{"formula": "gas-phase reaction AlH2Cp → AlH + CpH", "xc": "transition-state theory on r2SCAN-D4//PBE0-D3(BJ) with Lindemann falloff", "remark": "the same calculation in ωB97M-V missed its lab check on main-group rates; the saddle lies below the separated products; a bond opens before this saddle, over an unknown barrier", "upper bound on the rate constant as log10(k/s⁻¹), 300 °C, 100 Pa N2": -5.4}